HSE gives triclinic Pb1 S6 Sn1 Th2 in P1̄ ((2,2) superlattice) a mean distance from Pb to its 6 nearest neighbours of 2.964 Å.